Crystal; Method; Shortest film–substrate distance [angstrom]; Interface dipole potential [eV]
ScAlCO(11-20) with a SrTl(100) overlayer; r²SCAN+rVV10; 2.39; 0.610
B6As(01-12) with a Nb(110) overlayer; r²SCAN+rVV10; 2.26; 0.367
Im-3m Ta(100) on Fm-3m MgO(100); r²SCAN+rVV10; 2.44; 2.42
SnO2(100) with an Au(111) overlayer, fit 3; r²SCAN+rVV10; 2.28; -1.04